α-quartz GeO₂ (P3₁21), As-for-O substitution (As_O) by r2SCAN => displacement of the As atom from the lattice site (charge +5) 2.04 Å